Crystal & Space group & Case & Functional & Remark & Result \\
\hline
wurtzite-phase Al0.67Sc0.33N(0001) layer between two molybdenum (110) contacts held at the same potential & - & 8 cation planes thick, ordered alloy with zigzag chains of the rarer cation, bcc Mo strained to fit the film, abrupt single-domain model, with Al in place of all the outermost cations at its top interface, polarized toward the top interface & TASK on r2SCAN+rVV10 geometries & not checked against measurements & E⊥ in the film (normal to the film plane, negative if opposing P) 2.6 MV/cm \\
amorphous oxide of In and Ga in the atomic ratio 3:1 & - & O atom (bonded to 2 In and 1 Ga; 4.00 Å from the defect) at interstitial H (charge +1; as a hydroxyl; nearest metals Ga at 2.4 Å, In at 2.6 Å, In at 2.7 Å, In at 2.9 Å and In at 3.1 Å) & LAK on r2SCAN geometries & such values missed their lab check; a learned potential made the glass & ¹⁷O C_Q 3.26 MHz \\
cyclic surface species cyclo[CH2CH2CH2CHCH] on the mixed hafnium/nitrogen-terminated HfN(100) face & - & - & rev-vdW-DF2 & - & zero-point energy change on adsorption (ΔZPE) -0.08 eV; q_ads (Bader) -1.12 e; adsorption-induced work function shift Δφ for a surface area of 1.03 nm² per adsorbate 0.31 eV; harmonic ν_max of the adsorbate 2967 cm⁻¹ \\
Ru (11-21)[1-100] STGB (hcp) & - & stretched perpendicular to the GB plane at 0 K, in-plane lattice parameters fixed, bicrystal of 40 sites, 4.7 Å minimum width, GBs 13 Å apart, energy cutoff of 450 eV, strain measured from the undoped bicrystal length, tension taken as positive & r2SCAN & not fully relaxed & σn at ε = 12.75% 24.5 GPa; σn at ε = 13.5% 20.6 GPa; σn at ε = 15% 24.0 GPa \\
C & Fd-3m & O_C-S_C complex, charge +1, spin 1/2, about Cs symmetry, nucleus: C with 4 C at 1.53 to 1.55 Å, 2.34 Å from the atom with the most spin & HSE06 & - & ¹³C hyperfine A-tensor eigenvalue closest to zero 18.0 MHz; intermediate-magnitude principal value of the ¹³C hyperfine tensor 18.6 MHz; principal ¹³C hyperfine coupling constant of largest magnitude 25.9 MHz; core spin-polarisation contribution to the ¹³C Fermi contact term -1.86 MHz \\
O vacancy with added 2 H near the interface of SiO2 on Si0.5Ge0.5(001) strained to Si & - & 0.3 angstroms inside the Si0.5Ge0.5 from interface 1 & r2SCAN & one site in one model; not checked against measurements & reaction energy ΔE of passivation by atom exchange with H2 molecules, for a Fermi level in the middle of the Si0.5Ge0.5 band gap (ΔE < 0 if exothermic) -0.47 eV \\
bare TiC(100) & - & ordered monolayer of the phosphonic acid C12H27O3P (R-PO(OH)2 → RPO3H* + ½ H2, R = dodecyl), 4.29 molecules per nm², 2 per cell & optB88-vdW on rev-vdW-DF2 geometries & not checked against measurements & average reaction energy per adsorbate (uncoated surface and gas as reference, negative = favourable) -3.32 eV \\
otherwise hydrogen-terminated Si(110) surface & - & band of the bend of GeH bonded to Ge and two Si (mixed with the wag of AsH2 bonded to Ge; 2 modes per cell) at the reacting site after the step AsH3(g) → AsH2* + H* (at two bonded surface atoms (bare Ge and bare Ge)), 1.3 nm² surface cell & rev-vdW-DF2 & the product may have lower forms & ω_harm (intensity-weighted mean) 557 cm⁻¹ \\
ZrO2 in the antipolar orthorhombic phase, space group Pbca (No. 61) & - & coherent with the (011) plane of the polar phase at +1% biaxial strain, in its own most stable orientation & LDA & not checked against measurements & energy referenced to the polar Pca21 film -9.8 meV per formula unit \\
hydroxylated hexagonal La2O3(0001) (10.0 OH/nm²) & - & O atom (bonded to H and C, and to La of the surface; donating an H bond to O) of intact adsorbed hexafluoroacetylacetone (enol), at a coverage of 0.83/nm² & PBEsol ΔSCF on r2SCAN+rVV10 geometries & not checked against measurements; one of several forms of this termination; the surface is metastable, as it has a lower form; a bond of the surface opens; a little less sure, as it converged slowly & O 1s XPS binding-energy shift w.r.t. O bonded to H and C in gas-phase 1,1,1,5,5,5-hexafluoro-2,4-pentanedione (Hhfac) -4.20 eV \\
amorphous oxide of Ga and Zn in the atomic ratio 2:1 & - & Ga atom (bonded to 4 O; 3.48 Å from the defect) at interstitial H (charge +1; as a hydroxyl; nearest metals Ga at 2.3 Å, Ga at 2.5 Å, Ga at 2.5 Å, Ga at 2.7 Å and Zn at 2.8 Å) & r2SCAN & such values missed their lab check; a learned potential made the glass; includes a lasting rearrangement of the glass & gallium-71 quadrupolar coupling C_Q -11.1 MHz; EFG asymmetry parameter η 0.88 \\
α-quartz SiO2 & P3_221 & B_Si-K_i complex, charge +1, spin 1/2, about C1 symmetry, nucleus: K with 7 O at 2.44 to 2.93 Å, part of the defect, 2.44 Å from the atom with the most spin & DD-PBE0 on HSE06 geometries & - & ³⁹K nuclear quadrupole coupling constant (NQCC), eQV_zz/h 3.72 MHz; ∫(ρ↑ − ρ↓) dV over the atom's Voronoi cell -0.001 electrons \\
diffusive transport of carbon along the Σ3[1-10](111) symmetric tilt GB in copper (fcc) & - & - & PBEsol & the same calculation in r2SCAN missed its lab check & activation energy for migration of interstitial C along [1-10] 1.01 eV; activation energy for migration of interstitial C along [11-2] 1.01 eV \\
diamond-cubic Ge & Fd-3m & Co_Ge defect, at the measured lattice, charge -1, spin 1, about C3v symmetry, nucleus: Ge with 1 Co at 2.36 Å and 3 Ge at 2.43 to 2.47 Å, 2.36 Å from the atom with the most spin, mean of 3 alike & HSE06 & sensitive to the k-mesh; the isotropic part lacks core polarization & principal HFCC A(⁷³Ge), smallest in magnitude -9.09 MHz; intermediate-magnitude principal value of the ⁷³Ge hyperfine tensor -11.3 MHz; largest-magnitude principal value of the ⁷³Ge hyperfine tensor -11.4 MHz \\
amorphous oxide of In and Zn in the atomic ratio 2:1 & - & O atom (neighbours In at 2.03 Å (which has 5 O), In at 2.15 Å (6 O), In at 2.18 Å (6 O)), pristine, quenched model 5, 1 eV broadening, energies calibrated against the measured ZnO peak & LAK with a full core hole on r2SCAN geometries & such values missed their lab check; a learned potential made the glass & leading-edge position of the O K-edge XAS at σ_abs = 0.25 Mb 530.99 eV; centre of gravity of the oxygen K-edge X-ray absorption spectrum over 528–548 eV 538.50 eV; O K-edge XAS peak position (1st of 4 peaks) 533.2 eV; absorption peak position E_peak at the O K edge (peak 2 of 4) 537.4 eV; energy of the 3rd of 4 peaks in the O K-edge XAS spectrum 540.0 eV; O K-edge XAS peak position (4th of 4 peaks) 546.5 eV \\
bulk crystalline GaF3 & R-3c & etch reaction GaF3(s) + 2 N2H4(g) → GaF3(N2H4)2(g) & HSE06-D3(BJ)//r2SCAN+rVV10 & only r2SCAN+rVV10 has a lab check's verdict & net reaction energy per atom removed -0.11 eV \\
IrSi & Pnma & MnP-type structure, axes b < a < c, in tension along [001], other stresses relaxed & r2SCAN & - & deformation energy ΔE at 1% strain in tension 0.9 meV/atom; deformation energy ΔE at 2.5% strain in tension 5.9 meV/atom; deformation energy ΔE at 5% strain in tension 23.0 meV/atom; deformation energy ΔE at 7.5% strain in tension 49.9 meV/atom; deformation energy ΔE at 10% strain in tension 85.5 meV/atom; deformation energy ΔE at 12.5% strain in tension 128.2 meV/atom \\
TiN(100) surface with one top-plane N atom replaced by In & - & In moves off-site on relaxation & BEEF-vdW on rescaled rev-vdW-DF2 geometries & the same calculation in rev-vdW-DF2 missed its lab check on pure metals; run without spin, though it may be magnetic & substitutional formation energy of In on the N site, referenced to InH3(g) − 3/2 H2 for In and NH3(g) − 3/2 H2 for N 0.22 eV \\
TaAl3 & I4/mmm & D0₂₂ structure, uniaxial strain normal to (100), lateral dimensions fixed & r2SCAN & - & minimum eigenvalue of the acoustic tensor at 12% tensile strain 37.4 GPa; minimum eigenvalue of the acoustic tensor at 15% tensile strain 17.2 GPa \\
C_O+H near the a-SiO2/a-InGaZnO4 interface (model 2) & - & d_int = 1.9 Å (in a-InGaZnO4, from interface #1) & HSE06 & one site in one model & net magnetic moment (spin only) in charge state +2 1 μB; max. Hirshfeld spin per atom (C, q = +2) 0.39 μB \\
β-Si3N4(0001) with 6.0 NH2 and 6.0 NH per nm² & - & reaction N-Si(NCO)3* + NH3 → N-Si(NCO)2(NH2)* + HNCO (co-reactant's ligand exchange; following N-H* + Si(NCO)4 → N-Si(NCO)3* + HNCO; the grafted Si is bonded to one NH of the surface), 1.50 nm² cell & RPBE//r2SCAN+rVV10 & r2SCAN+rVV10 missed its lab check on barriers; a higher saddle may lie on the way & activation energy Ea measured from the adsorbed state 0.61 eV; ΔETS (vs. separated reactants) 0.83 eV \\
hydrogen-doped anatase TiO2 (I41/amd), 3.12% O-site substitution, 1.8×10²¹ cm⁻³ & - & regularly spaced neutral dopants, constrained to the pristine r2SCAN cell & r2SCAN & the same calculation in HSE06 missed its lab check & relative shift in the optical (conductivity) effective mass caused by the spin–orbit interaction (undoped host, rigid-band model, matched electron concentration) 0.0 % \\
interstitial H in amorphous In-Ga-Sn oxide (In:Ga:Sn = 1:1:1) & - & mean over sites & HSE06 & a learned potential made the glass; not checked against measurements; leaves out levels buried in the valence band, so may be too shallow; some of its traps are shallow in r2SCAN, and may ionise in a larger cell & occupied single-particle defect level vs. conduction band minimum, q = -1, hydroxyl adjacent to two trapped electrons -0.89 eV \\
amorphous oxide of In and Zn in the atomic ratio 1:2 & - & Zn atom (neighbours O at 1.88, 1.91, 2.02 and 2.41 Å; nearest metal Zn at 2.77 Å; 2.28 Å from the defect) at an O vacancy (charge +2; the missing O was bonded to 2 In and 2 Zn; nearest metals Zn at 2.3 Å, Zn at 2.3 Å, In at 2.7 Å, In at 3.0 Å and Zn at 3.0 Å) & r2SCAN ΔSCF & not checked against measurements; a learned potential made the glass; without the cell's charged background, about 0.2 eV higher per unit of positive charge & Zn 2p core-level shift (CLS) from the mean Zn binding energy in the pristine film 0.60 eV \\